DFT results

MACE-MPA-0 (machine-learned potential) run on zirconium bismuth antimonide (Zr3Bi2Sb) (Cmcm) finished: formation energy from the elements = -0.51 eV/atom